Crystal	Symmetry	Method	Remark	Enthalpy of mixing ΔH_mix from the R-3m end members CsRb2Au3As2 and CsRb2Au3Sb2 [meV atom⁻¹]
CsRb2Au3SbAs	R3m	r²SCAN+D3(BJ)	doubtful: it includes the strain energy of another functional's geometry	3.230